DFT results

Rb2Ce2US6 in C2/m by r2SCAN+rVV10 shifted to the HSE06 gap -> threshold energy for direct absorption of 10 per micrometer 5.12 eV
MgMn5O9F in P1 by r2SCAN+U shifted to the HSE06 gap -> threshold energy for direct absorption of 10 per micrometer 4.05 eV
Cu2HfTe2S in C2/m by r2SCAN shifted to the HSE06 gap -> threshold energy for direct absorption of 10 per micrometer 1.62 eV
Cs<sub>2</sub>PuS<sub>3</sub> in P2<sub>1</sub>/m, no. 11 by r2SCAN+rVV10 shifted to the HSE06 gap -> threshold energy for direct absorption of 10 per micrometer 2.14 eV
2H-TaS<sub>2</sub> by r2SCAN+rVV10 shifted to the HSE06 gap -> threshold energy for direct absorption of 10 per micrometer 0.59 eV